Calculated properties

iron gallium silicide (Fe3Ga2Si4) [Cmcm] by r2SCAN+rVV10 (remark: doubtful: it includes the strain energy of another functional's geometry) => formation energy from the elements -0.2 eV/atom
TaTi3Mo5 [Cm] by PBEsol => formation energy from the elements -0.1 eV/atom